Calculated properties

When an otherwise bare anatase TiO2(001) slab carrying 5.5 adsorbed HBr per nm² (lateral cell area of 1.28 nm²) is calculated with r2SCAN+rVV10 (remark: a rebuilt layer, which a real surface needn't reach; from a provisional projection; the starting surface has a lower form), the ICOHP before modification, averaged over the intact back bonds between Ti and lifted surface O bound to 2 added H is -5.30 eV and the mean ICOHP after surface treatment for the intact oxygen–titanium back bonds of a lifted surface O attached to 2 added H is -3.07 eV.